## 2H-Ag, +2% equibiaxial strain in (11-20)
PET-OMat-S (machine-learned potential) results
E_strain: 4.873 meV atom⁻¹
⟨σ_∥⟩ (tension positive): 2.217 GPa

## RbKZnSn in P2_1/m, +2.4% equibiaxial strain in (001)
DFT-PBEsol results
E_strain: 1.769 meV atom⁻¹
⟨σ_∥⟩ (tension positive): 0.324 GPa

## ZnSnSb2 in I-42d, -2% uniaxial deformation along [110]
SOGGA results
E_strain: 2.544 meV atom⁻¹
applied uniaxial stress (σ > 0 for tension): -1.361 GPa

## YScIn2N4 in I-4m2, +1.5% equibiaxial strain in (001)
SevenNet-l3i5 (machine-learned potential) results
E_strain: 4.462 meV atom⁻¹
⟨σ_∥⟩ (tension positive): 3.539 GPa

## MgZn3S4 in P-43m, -3% biaxial strain in the (001) plane
SCAN results
E_strain: 11.67 meV atom⁻¹
⟨σ_∥⟩ (tension positive): -2.900 GPa

## Rh4Sn3Pb5 in P-43m, +2.4% uniaxial deformation along [110]
DFT (r2SCAN) results
E_strain: 1.484 meV atom⁻¹
applied uniaxial stress (σ > 0 for tension): 1.080 GPa

## wurtzite BP, +1.5% equibiaxial strain in (11-20)
DFT-PBEsol results
E_strain: 6.521 meV atom⁻¹
⟨σ_∥⟩ (tension positive): 6.503 GPa

## ZrMo2O8 in Pmn2_1, -2% uniaxial deformation along [001]
r²SCAN+SOC results
E_strain: 2.131 meV atom⁻¹
applied uniaxial stress (σ > 0 for tension): -1.865 GPa

## TeS2 in C2, +6.75% [001]/[010] shear strain
rVV10 results
remark: doubtful: it relaxed to a cell whose proportions differ from the given one's by over 8%
E_strain: 10.49 meV atom⁻¹
shear component of the stress tensor: 1.827 GPa

## Ag2Ga2S3Te in C2, +0.75% equibiaxial strain in (010)
DFT-PBEsol results
E_strain: 0.503 meV atom⁻¹
⟨σ_∥⟩ (tension positive): 0.470 GPa

## Ga2AlNP2 in I-4m2, -2.4% biaxial strain in the (001) plane
PET-OMAD-S (machine-learned potential) results
E_strain: 8.709 meV atom⁻¹
⟨σ_∥⟩ (tension positive): -3.587 GPa

## Zn4SSe3 in P3m1, -1.5% biaxial strain in the (0001) plane
optB86b-vdW results
E_strain: 4.186 meV atom⁻¹
⟨σ_∥⟩ (tension positive): -2.011 GPa